DFT results

When Si substituting for C (site 4 of 4) in Ta6NbC7 (R-3m) (4.76% Si) is calculated with GGA-PBEsol, the density of states N(E) averaged over approximately E_F ± 0.4 eV is 0.329 states/eV per atom.
When CaMgGe (F-43m) is calculated with HSE, the theoretical band gap is 1.10 eV.
When a neutral tungsten-on-molybdenum antisite defect (W_{Mo}) (site 2 of 2) in W2Mo2SSe7 (P3m1) (36-atom cell, from the pure elements) is calculated with PET-OMat-S+D3(BJ) (machine-learned potential), the defect formation enthalpy ΔH_f is 0.39 eV.
We ran rev-vdW-DF2 on a freestanding sheet of NiTiCl6 (R3) (1 layer) and found that its electron affinity (EA) is 5.81 eV.
When the (111) surface of L12 Ni3Pt (Pm-3m) (8.4 Å film) is calculated with GGA-PBE, the vacuum work function is 5.17 eV.
We ran GGA-PBEsol on a neutral Li vacancy in ferroelectric LiTaO3 (R3c) (40-atom cell, from the pure elements) and found that its defect formation enthalpy ΔH_f is 5.14 eV.
We ran PET-OMat-S (machine-learned potential) on Cd3WN4 (Pmn21) and found that its θ_D from the mean sound velocity is 294.0 K.
When a neutral aluminum-on-ruthenium antisite defect (Al_{Ru}) in B2 RuAl (32-atom cell) is calculated with r²SCAN, the density of states N(E) averaged over approximately E_F ± 0.4 eV is 0.589 states/eV per atom.
We ran r²SCAN on a freestanding sheet of Sb4Te3S3 and found that its electron affinity (EA) is 4.32 eV.
When neutral interstitial hydrogen (H_{i}) in NaFeAs (P4/nmm) (24-atom cell, from the pure elements) is calculated with PET-OMat-S (machine-learned potential), the defect formation enthalpy ΔH_f is 0.46 eV.
We ran PET-MAD-S 1.6 (machine-learned potential) on substitutional antimony on the tellurium site (Sb_{Te}) in WHfSe2Te2 (P-6m2) (1 in 8) (remark: doubtful: it includes the strain energy of another functional's geometry) and found that its energy of substitution is 1.44 eV.
We ran DFT-LDA on MnNiAl (P63/mmc) and found that its density of states N(E) averaged over approximately E_F ± 0.2 eV is 0.696 states/eV per atom, its near-E_F spin polarization is -38.74 % and its largest on-site spin moment is 2.937 Bohr magnetons.